First-principles data

crystal; symmetry; method; result
elpasolite BiAgCs2Br6; -; r2SCAN shifted to the HSE06 gap + SOC; "n(0) 2.23; high-frequency relative permittivity 4.97; refractive index n (λ = 589 nm) 2.59; photon energy hν at the 1 per micron onset of direct absorption 2.43 eV; calculated absorption onset energy minus bandgap 0.63 eV; photon energy hν at the 10 per micron onset of direct absorption 2.53 eV"
ordered K0.25Na0.75H; I4/mmm; r2SCAN shifted to the HSE06 gap; "n(0) 1.64; high-frequency relative permittivity 2.69; refractive index n (λ = 589 nm) 1.69; long-wavelength refractive-index anisotropy 0.012; birefringence value (Δn) at λ = 589 nm 0.014; Abbe number 18"
RuHg2KBr8; P-1; r2SCAN+rVV10 shifted to the HSE06 gap; "n(0) 2.17; high-frequency relative permittivity 4.72; refractive index n (λ = 589 nm) 2.27; long-wavelength refractive-index anisotropy 0.178; birefringence value (Δn) at λ = 589 nm 0.360; photon energy hν at the 1 per micron onset of direct absorption 1.86 eV"
V2MnRaLi2O8; P-3; r2SCAN+U shifted to the HSE06 gap; "n(0) 2.02; high-frequency relative permittivity 4.07; refractive index n (λ = 589 nm) 2.08; long-wavelength refractive-index anisotropy 0.010; birefringence value (Δn) at λ = 589 nm 0.016; Abbe number 21"
VPS4; P-1; r2SCAN+rVV10 shifted to the HSE06 gap; "n(0) 2.54; high-frequency relative permittivity 6.43; refractive index n (λ = 589 nm) 2.70; long-wavelength refractive-index anisotropy 0.390; birefringence value (Δn) at λ = 589 nm 0.492; photon energy hν at the 1 per micron onset of direct absorption 2.64 eV"
Cu2BaF8; I-4; r2SCAN shifted to the HSE06 gap; "n(0) 1.64; high-frequency relative permittivity 2.70; refractive index n (λ = 589 nm) 1.68; long-wavelength refractive-index anisotropy 0.192; birefringence value (Δn) at λ = 589 nm 0.217; Abbe number 23"
In2MgCu2S5; Cm; r2SCAN shifted to the HSE06 gap; "n(0) 2.53; high-frequency relative permittivity 6.40; refractive index n (λ = 589 nm) 2.69; long-wavelength refractive-index anisotropy 0.076; birefringence value (Δn) at λ = 589 nm 0.179; photon energy hν at the 1 per micron onset of direct absorption 1.40 eV"
Mo2FeCsO8; P-3m1; r2SCAN+U shifted to the HSE06 gap; "n(0) 1.87; high-frequency relative permittivity 3.50; refractive index n (λ = 589 nm) 1.93; long-wavelength refractive-index anisotropy 0.009; birefringence value (Δn) at λ = 589 nm 0.005; Abbe number 21"
AgLiSO4; I-4; r2SCAN shifted to the HSE06 gap; "n(0) 1.59; high-frequency relative permittivity 2.54; refractive index n (λ = 589 nm) 1.61; long-wavelength refractive-index anisotropy 0.002; birefringence value (Δn) at λ = 589 nm 0.002; Abbe number 68"
CsPH; P1; r2SCAN+rVV10 shifted to the HSE06 gap; "n(0) 1.90; high-frequency relative permittivity 3.61; refractive index n (λ = 589 nm) 2.01; long-wavelength refractive-index anisotropy 0.183; birefringence value (Δn) at λ = 589 nm 0.243; Abbe number 9.6"
RhLa6O12; R-3; r2SCAN shifted to the HSE06 gap; "n(0) 2.47; high-frequency relative permittivity 6.08; refractive index n (λ = 589 nm) 2.88; long-wavelength refractive-index anisotropy 0.078; birefringence value (Δn) at λ = 589 nm 0.656; photon energy hν at the 1 per micron onset of direct absorption 1.54 eV"
K3BeF5; I4/mcm; r2SCAN shifted to the HSE06 gap; "n(0) 1.40; high-frequency relative permittivity 1.95; refractive index n (λ = 589 nm) 1.40; long-wavelength refractive-index anisotropy 0.001; birefringence value (Δn) at λ = 589 nm 0.001; Abbe number 120"
GaCa5Cl5; C2/m; r2SCAN+rVV10 shifted to the HSE06 gap; "n(0) 2.56; high-frequency relative permittivity 6.55; refractive index n (λ = 589 nm) 2.57; long-wavelength refractive-index anisotropy 0.120; birefringence value (Δn) at λ = 589 nm 0.303; photon energy hν at the 1 per micron onset of direct absorption 1.23 eV"
Cr2P2O7; C2/m; r2SCAN+U shifted to the HSE06 gap; "n(0) 1.69; high-frequency relative permittivity 2.85; refractive index n (λ = 589 nm) 1.70; long-wavelength refractive-index anisotropy 0.049; birefringence value (Δn) at λ = 589 nm 0.051; Abbe number 60"
Eu4OCl6; P63mc; r2SCAN+rVV10 shifted to the HSE06 gap; "n(0) 1.88; high-frequency relative permittivity 3.55; refractive index n (λ = 589 nm) 1.94; long-wavelength refractive-index anisotropy 0.021; birefringence value (Δn) at λ = 589 nm 0.028; Abbe number 17"
CoPbKBr5; C2/c; r2SCAN+U+rVV10 shifted to the HSE06 gap; "n(0) 1.89; high-frequency relative permittivity 3.58; refractive index n (λ = 589 nm) 1.96; long-wavelength refractive-index anisotropy 0.032; birefringence value (Δn) at λ = 589 nm 0.034; Abbe number 19"
SnGa2I6; R3; r2SCAN+rVV10 shifted to the HSE06 gap; "n(0) 2.35; high-frequency relative permittivity 5.53; refractive index n (λ = 589 nm) 2.55; long-wavelength refractive-index anisotropy 0.019; birefringence value (Δn) at λ = 589 nm 0.025; photon energy hν at the 1 per micron onset of direct absorption 2.73 eV"
SnCd2Cl8; I-42m; r2SCAN+rVV10 shifted to the HSE06 gap; "n(0) 1.75; high-frequency relative permittivity 3.06; refractive index n (λ = 589 nm) 1.78; long-wavelength refractive-index anisotropy 0.005; birefringence value (Δn) at λ = 589 nm 0.005; Abbe number 32"
BaTl2I4; Cmmm; r2SCAN+rVV10 shifted to the HSE06 gap; "n(0) 2.13; high-frequency relative permittivity 4.55; refractive index n (λ = 589 nm) 2.27; long-wavelength refractive-index anisotropy 0.054; birefringence value (Δn) at λ = 589 nm 0.066; Abbe number 11"
Mn2GeCl6; C2/m; r2SCAN+U+rVV10 shifted to the HSE06 gap; "n(0) 1.99; high-frequency relative permittivity 3.97; refractive index n (λ = 589 nm) 2.06; long-wavelength refractive-index anisotropy 0.086; birefringence value (Δn) at λ = 589 nm 0.107; Abbe number 20"
CaSrSi; F-43m; r2SCAN shifted to the HSE06 gap; "n(0) 3.15; high-frequency relative permittivity 9.91; refractive index n (λ = 589 nm) 3.28; photon energy hν at the 1 per micron onset of direct absorption 0.92 eV; calculated absorption onset energy minus bandgap 0.00 eV; photon energy hν at the 10 per micron onset of direct absorption 1.38 eV"
MnCaF6; Fm-3m; r2SCAN+U shifted to the HSE06 gap; "n(0) 1.47; high-frequency relative permittivity 2.17; refractive index n (λ = 589 nm) 1.49; Abbe number 39; photon energy hν at the 1 per micron onset of direct absorption 6.36 eV; calculated absorption onset energy minus bandgap 0.85 eV"
Ba3Sc2F12; P4/mbm; r2SCAN shifted to the HSE06 gap; "n(0) 1.55; high-frequency relative permittivity 2.39; refractive index n (λ = 589 nm) 1.56; long-wavelength refractive-index anisotropy 0.007; birefringence value (Δn) at λ = 589 nm 0.008; Abbe number 91"
C30H22Br8Cd2N4O12; P-1; r2SCAN+rVV10 shifted to the HSE06 gap; "n(0) 1.81; high-frequency relative permittivity 3.26; refractive index n (λ = 589 nm) 1.85; long-wavelength refractive-index anisotropy 0.230; birefringence value (Δn) at λ = 589 nm 0.261; Abbe number 25"